First-principles data

| formula | system | theory | remark | result |
|---|---|---|---|---|
| α-cristobalite SiO$_2$(101) with 4.9 Q³ silanols/nm² | C atom (in C10H23MoN3; bonded to N and 3 C; one of 2 alike) of the adsorbed product of the step O-Mo(NtBu)2(NMe2)* + O → O-Mo(NtBu)2(NMeCH2)* + OH (earlier: Mo(NtBu)2(NMe2)2 binds at O-H and loses NMe2 as HNMe2), areal coverage of 0.61 per square nanometer | r2SCAN ΔSCF on r2SCAN+rVV10 geometries | not checked against measurements; the product may have lower forms | core-level C 1s binding-energy shift (relative to C bonded to N and 3 C in gaseous Mo(NtBu)2(NMe2)2) 0.18 eV; initial-state part of the C 1s shift (relative to C bonded to N and 3 C in gaseous Mo(NtBu)2(NMe2)2) 0.68 eV; final-state (screening) part of the C 1s shift (relative to C bonded to N and 3 C in gaseous Mo(NtBu)2(NMe2)2) -0.50 eV |
| clean Ru(0001) | C atom (bonded to 2 H and 2 C) of intact adsorbed 3-hexyne, areal coverage of 0.99 per square nanometer | r2SCAN ΔSCF on r2SCAN+rVV10 geometries | not checked against measurements | core-level C 1s binding-energy shift (relative to C bonded to 2 H and 2 C in gaseous hexyne, after adding the adsorbate-free surface's work function) -1.60 eV; initial-state part of the C 1s shift (relative to C bonded to 2 H and 2 C in gaseous hexyne, after adding the adsorbate-free surface's work function) 0.84 eV; final-state (screening) part of the C 1s shift (relative to C bonded to 2 H and 2 C in gaseous hexyne, after adding the adsorbate-free surface's work function) -2.44 eV |